First-principles data

Q: What does DFT-HSE06 give for the N_O defect in a-In-Ga-Zn-O with a cation ratio of In:Ga:Zn = 2:3:1 (at an O site originally bonded to Ga at 1.81 Å, Ga at 1.87 Å, In at 2.25 Å) (remark: a learned potential made the glass; not checked against measurements, and a related check on crystals missed; one site in one model)?
A: The transition level above valence band (+1/-1) is 1.42 eV.

Q: What does ωB97X-D3(BJ) give for gaseous Ir(NO)⁺ (doublet, cation of: nitrosyliridium)?
A: The zero-point energy is 0.212 eV.

Q: What does DFT-r2SCAN give for an O atom (bonded to 3 In and 1 Zn; 2.73 Å from the defect) at interstitial H (charge -1; as H on metal; nearest metals Zn at 1.6 Å, In at 2.1 Å, Zn at 2.6 Å, Zn at 2.7 Å and Zn at 3.1 Å) in amorphous InGaZnO_x (In/Ga/Zn molar ratio 3/1/2) (remark: not checked against measurements; a learned potential made the glass; usually not the lowest form at this charge; without the cell's charged background, about 0.2 eV higher per unit of positive charge; with the core hole its sign may differ)?
A: The initial-state O 1s binding-energy shift (relative to its element's mean in the defect-free film) is -0.05 eV and the initial-state O 1s binding-energy shift (relative to the same atom without the defect) is -0.17 eV.

Task: estimate the r²SCAN+rVV10 with HSE06 band edges result for a P dopant on an In site in ordered In0.75Al0.25As (space group P-43m, No. 215) (an ordered alloy).
Answer: highest stable charge 2 e and lowest stable charge 0.00 e

Task: estimate the r²SCAN on r²SCAN+rVV10 geometries result for an O atom (in C9H9O3Ru; bonded to C; O-C 1.15 Å) of the adsorbed product of the step Ru(dmbd)(CO)3 → C9H9O3Ru* + H* (Ru(dmbd)(CO)3 dissociates at a C-H bond of one of the diene's methyls; dmbd = 2,3-dimethylbutadiene) on clean Pt(111) (coverage 0.94 per nm²) (remark: the program warned about the relaxation's electronic state; the product may have lower forms).
Answer: Bader charge of O (ground state) -1.14 e

Q: What does ωB97M-V//ωB97X-D3(BJ) give for the gas-phase dissociation SiH3(NiPr2)⁺ → SiH3⁺ + NiPr2 (remark: not checked against measurements)?
A: The dissociation energy at 0 K is 4.09 eV.

Task: estimate the transition-state theory on ωB97M-V//PBE0-D3(BJ) result for the gas-phase reaction Ge(OEt)4 → Ge(OH)(OEt)3 + C2H4 (remark: not checked against measurements).
Answer: log10 of the high-pressure rate constant in s⁻¹ (200 °C) -14.5, log10 of the high-pressure rate constant in s⁻¹ (300 °C) -9.5 and log10 of the high-pressure rate constant in s⁻¹ (400 °C) -6.0

Task: estimate the transition-state theory on r²SCAN+rVV10 result for the reaction OctSH → C8H17S* + H* (by S-H scission; OctSH = 1-octanethiol) on clean W(110) (1.48 nm² cell, gas at 10 Pa) (remark: this method missed its lab check on sticking probabilities; crowded by its periodic images).
Answer: Arrhenius activation energy of the reaction from the adsorbed state (250 °C) 0.24 eV, log10 of the prefactor of the reaction from the adsorbed state in s⁻¹ (250 °C) 12.7, log10 of the rate constant of the reaction from the adsorbed state in s⁻¹ (250 °C) 10.3, log10 of the reverse rate constant in s⁻¹ (250 °C) -5.0 and log10 of the reaction probability per collision (250 °C) 0.0

Q: What does scalar-relativistic ωB97M-V give for the isolated neutral Na–Cr diatomic system (lowest electronic state found, head-on collision, by centre-of-mass energy) (remark: not checked against measurements)?
A: The distance of closest approach (at 1 eV) is 1.936 Å, the distance of closest approach (at 3 eV) is 1.713 Å, the distance of closest approach (at 10 eV) is 1.413 Å, the distance of closest approach (at 30 eV) is 1.151 Å, the distance of closest approach (at 100 eV) is 0.864 Å and the distance of closest approach (at 300 eV) is 0.609 Å.

Q: What does r²SCAN+rVV10 give for an isolated W adatom on Ir(111) under 3% biaxial compressive strain (remark: this method missed its lab check on metal adatoms)?
A: The adsorption energy from the free atom (negative if bound) is -6.119 eV.

Task: estimate the scalar-relativistic PBE0 result for an isolated pair of neutral Be and Na atoms (lowest electronic state found, spin-unrestricted) (remark: unlike r2SCAN's).
Answer: net number of unpaired spins (0.125 Å apart) 1

Q: What does r²SCAN-D4/SMD//B3LYP-D4 give for OH⁻ attack on cluster-modeled low-k organosilicate (Si(OSiH3)(CH3)2-OSiH3) in water with Si-O bond rupture (3 further explicit waters, etchant at 1 mol/L, associative path) (remark: this method missed its lab check)?
A: The Gibbs energy barrier at 25 °C (largest rise from the reactants or any minimum reached first) is 62.5 kJ/mol and the log10 of the Eyring rate per bond in s⁻¹ (25 °C, 1 mol/L of etchant) is 1.9.

Task: estimate the transition-state theory on HSE06-D3(BJ)//r²SCAN+rVV10 result for the reaction [C4H9S]* + MoCl5 → Cl* + [C4H9S]MoCl4 at a full inhibitor layer of butanethiol (bound by BuSH + OH* → C4H9S* + H2O; 3.0 per nm²) on hydroxylated monoclinic ZrO2(-111) facet bearing 4.5 bridging OH groups per square nanometer (1.33 nm² cell, gas at 10 Pa) (remark: not checked against measurements; no saddle was found; the products lie above the transition state; with estimated vibrations).
Answer: log10 of the reaction probability per collision (400 °C) 0.0

Task: estimate the PBE0-D3(BJ)//ωB97X-D3(BJ) result for the gas-phase dissociation FeCpCl → FeCp + Cl (remark: not checked against measurements; a ground state's spin is unsure).
Answer: bond dissociation energy at 0 K 4.73 eV

Task: estimate the harmonic transition-state theory on optB88-vdW//rev-vdW-DF2 result for the reaction Al(C2H5)* + H* → Al* + C2H6* on Al-terminated RuAl(100) (remark: the same calculation in rev-vdW-DF2 missed its lab check on barriers; a lower minimum lies just before the saddle).
Answer: log10 of the forward rate constant in s⁻¹ (200 °C, per site at unit coverages) -1.8, log10 of the forward rate constant in s⁻¹ (300 °C, per site at unit coverages) 0.9 and log10 of the forward rate constant in s⁻¹ (400 °C, per site at unit coverages) 2.8

Task: estimate the r²SCAN+rVV10 result for the reaction MoOCl4 → MoOCl3* + Cl* on amorphous Al2O3 film surface with an areal OH density of 7.2/nm² (1.11 nm² cell) (remark: this method missed its lab check on barriers; includes a surface proton's move; one patch of a glass that a learned potential made; the saddle may be that of another motion; the slab has a lower form).
Answer: activation barrier (from the adsorbed state) 1.32 eV

Task: estimate the LAK ΔSCF on r²SCAN geometries result for an O atom (neighbours Zn at 1.99 Å (which has 3 O), Zn at 2.00 Å (4 O), Zn at 2.03 Å (4 O), In at 2.10 Å (5 O); 3.02 Å from the defect) at interstitial H (charge -1; as H on metal; nearest metals Zn at 1.7 Å, Zn at 1.7 Å, In at 2.8 Å, Ga at 3.0 Å and Zn at 3.4 Å) in amorphous InGaZnO_x (In/Ga/Zn molar ratio 1/1/4) (remark: not checked against measurements; a learned potential made the glass; usually not the lowest form at this charge; without the cell's charged background, about 0.2 eV higher per unit of positive charge).
Answer: core-level O 1s binding-energy shift (relative to its element's mean in the defect-free film) -0.05 eV

Q: What does rev-vdW-DF2//r²SCAN+rVV10 give for the reaction Ga (adatom) + In (top layer) → Ga (top layer) + In (adatom) (an adatom's exchange into the top layer) on clean InN (10-10) (1.61 nm² cell) (remark: not checked against measurements)?
A: The reaction energy is -0.91 eV and the reaction energy (to the product, at the best site found) is -1.18 eV.

Q: What does r²SCAN with half a core hole give for an O atom (neighbours Zn at 1.99 Å (which has 4 O), Zn at 2.05 Å (4 O), In at 2.12 Å (5 O), In at 2.20 Å (6 O)) in amorphous In-Ga-Zn oxide (In:Ga:Zn = 5:1:6) (defect-free, quenched sample 1, 1 eV broadening, energy scale calibrated to ZnO's measured peak) (remark: not checked against measurements; a learned potential made the glass)?
A: The peak cross-section of the O K-edge absorption (1st of 3 peaks) is 1.24 Mb, the peak cross-section of the O K-edge absorption (2nd of 3 peaks) is 0.87 Mb and the peak cross-section of the O K-edge absorption (3rd of 3 peaks) is 0.74 Mb.

Q: What does B2GP-PLYP-D3(BJ)//ωB97X-D3(BJ) give for the gas-phase dissociative ionization e⁻ + PhEt → Ph + C2H5⁺ + 2 e⁻ (parent molecule: ethylbenzene) (remark: this method's mean absolute error is over its lab check's limit)?
A: The thermochemical threshold energy at 0 K is 12.39 eV.

Q: What does HISS give for H-decorated O vacancy near the interface of amorphous SiO2 on amorphous InGaZnO4 (interface model 2) (3.4 Å into the amorphous InGaZnO4 from interface 2) (remark: one site in one model; shallow levels aren't counted; the passivant doesn't stay bonded at the defect; includes a wider rearrangement of the stack; its depth differs with its charge)?
A: The stable charge with the Fermi level at the VBM of amorphous InGaZnO4 is 3 e and the stable charge with the Fermi level at the CBM of amorphous InGaZnO4 is 1 e.

Q: What does HSE06 ΔSCF give for a Zn atom (bonded to 4 O at 1.92 to 2.02 Å; 2.5 Å from the defect's centre; 0.4 Å into the amorphous In3GaZn2O8 from the interface) at an O vacancy with added NH (charge +3; spin moment 1 μB; 1.0 Å into the amorphous In3GaZn2O8 from the interface) in a stack of a-Al2O3/a-In3GaZn2O8 stack (remark: atoms' shifts narrowly missed their lab check; one small model of the interface; the mean of any spin-split line; includes a wider rearrangement of the stack; atoms move off their sites)?
A: The core-level Zn 2p binding-energy shift (relative to the mean line inside the amorphous In3GaZn2O8 without the defect) is 1.35 eV.

Task: estimate the ωB97X-D3(BJ) result for gaseous Mo(O2CH)2⁻ (sextet, rearranged, anion of: bis(formato)molybdenum) (remark: a ground state's spin is unsure).
Answer: Hirshfeld charge on the Mo atom 0.21 e and Hirshfeld spin population on the Mo atom 4.68

Q: What does r²SCAN+rVV10 give for an O atom (bonded to Mo) of intact adsorbed MoOCl4 on am-SiO2 with a surface OH concentration of 4.1 per nm² (coverage 0.69 per nm²) (remark: one small patch, and a learned potential made the glass; the surface is metastable, as it has a lower form)?
A: The bond length O-Mo is 1.65 Å and the height above the adsorbate-free surface's top heavy atom is 3.9 Å.

Q: What does a mean-field microkinetic model on optB88-vdW//rev-vdW-DF2 (worse than guessing on published processes) give for thermal ALD of TiAl on Al-terminated γ-TiAl(110) from TiCpCl3, then Al(CH3)3 (doses: 10 Pa for 2 s then 100 Pa for 10 s, with 5 s purges) (remark: this model missed its lab check; the model has no sink for the precursor's carbon, so any that stays limits growth; no growth of TiAl, with solid TiC favoured; that may be false, as this functional puts deposition too far uphill)?
A: The net Al growth per cycle (100 °C) is 0.00 atoms/nm², the net Ti growth per cycle (100 °C) is 0.00 atoms/nm², the net Al growth per cycle (200 °C) is 0.00 atoms/nm² and the net Ti growth per cycle (200 °C) is 0.00 atoms/nm².

Q: What does a mean-field microkinetic model on r²SCAN+rVV10//rev-vdW-DF2 (worse than guessing on published processes) give for thermal ALD of PtSi on Si-terminated PtSi(011) (axes b < a < c) from Pt(acac)2, then SiCl4, then H2 (doses: 10 Pa for 2 s then 100 Pa for 10 s then 100 Pa for 10 s, with 5 s purges, acac: acetylacetonate) (remark: this model missed its lab check; the model has no sink for the precursor's carbon, so any that stays limits growth; saturation is unsure, as dense layers rebuild the surface; no growth of PtSi, with solid SiO2 favoured; that may be false, as this functional puts deposition too far uphill)?
A: The net Pt growth per cycle (100 °C) is 0.00 atoms/nm², the net Si growth per cycle (100 °C) is 0.00 atoms/nm², the net Pt growth per cycle (200 °C) is 0.00 atoms/nm² and the net Si growth per cycle (200 °C) is 0.00 atoms/nm².

Q: What does RPBE//rev-vdW-DF2 give for CHCHC adsorbed on Ru(0001) (remark: the same calculation in rev-vdW-DF2 missed its lab check)?
A: The formation energy (against CH4(g) and H2(g)) is 3.69 eV.

Q: What does a collision-limit estimate on ωB97M-V//PBE0-D3(BJ) with Lindemann falloff give for the gas-phase reaction PhMe → cyclo[CCHCHCHCHCH] + CH3 (remark: not checked against measurements)?
A: The log10 of an upper bound on the rate constant in s⁻¹ (300 °C, in 100 Pa of N2) is -21.5.

Task: estimate the rev-vdW-DF2 result for the surface reaction Al(CH3)2BrCl_ads → Al(CH3)BrCl_ads + CH3_ads on Al3Ti(110), Al termination.
Answer: Al-C distance in the transition state (breaking bond) 2.21 Å, magnitude of the transition state's imaginary frequency (rigid slab) 50 cm-1, net Bader charge on the adsorbate in the transition state -1.16 e and zero-point correction to the forward barrier 0.00 eV

Task: estimate the scalar-relativistic CCSD(T) result for the isolated neutral Cd–Tl diatomic system (lowest electronic state found, head-on collision, by centre-of-mass energy) (remark: not checked against measurements; lacks spin-orbit coupling, which matters here).
Answer: distance of closest approach (at 1 eV) 2.340 Å, distance of closest approach (at 3 eV) 2.116 Å, distance of closest approach (at 10 eV) 1.837 Å, distance of closest approach (at 30 eV) 1.575 Å and distance of closest approach (at 100 eV) 1.287 Å

Task: estimate the LC-ωPBE-D3(BJ)/SMD//B3LYP-D4 result for the aqueous cleavage of the B-N bond of B(OH)2-NHB(NH2)2 (a cluster model of boron nitride) by HF (3 further explicit waters, etchant at 1 mol/L, associative path) (remark: this method missed its lab check).
Answer: Gibbs energy barrier at 25 °C (largest rise from the reactants or any minimum reached first) 60.7 kJ/mol and log10 of the Eyring rate per bond in s⁻¹ (25 °C, 1 mol/L of etchant) 2.2

Q: What does PBEsol on rescaled r²SCAN geometries give for a freestanding 0.77 nm (100) film of NiSi (space group Pnma, No. 62) (12 atomic layers, both faces Si-terminated and cut 0.87 Å above the next Ni layer, with 5.4 N atoms/nm² adsorbed in an ordered layer on the top face, 300 K, current along [001]) (remark: not checked against measurements; partly reconstructed from the ideal cut)?
A: The ballistic conductance per width is 2.45 G₀/nm, the ballistic conductance per cross-sectional area is 0.248 ×10¹⁵ S/m², the ratio to the bulk's ballistic conductance per area is 0.485, the ratio to the bulk's conductivity (at the same constant relaxation time) is 0.231 and the ratio to the clean film's ballistic conductance (along the same crystal direction) is 0.593.